HSE06 predicts that an OH-treated Ga dangling bond (N3 back-bonded) near the SiO<sub>2</sub>/GaN interface on the polar faces (0.7 Å into the GaN from its (0001) gallium-face interface with SiO<sub>2</sub> (interface 1)) (remark: one site in one model; shallow levels aren't counted; a lower structure may be missing; the passivant also bonds to other atoms; its depth differs with its charge) has a sole stable charge state within the GaN band gap of 0.00 e.